- Ge(100)-(2×1), with one Cl on each dimer atom, etch step (*Ge)2(*GeCl)GeCl + HCl(g) → (*Ge)(*GeCl)GeCl2 + *GeH (HCl breaking the Ge-Ge back bond), 1.28 nm² cell: r²SCAN+rVV10 new Ge–Cl bond length in the product 2.16 Å, new Ge–H bond length in the product 1.53 Å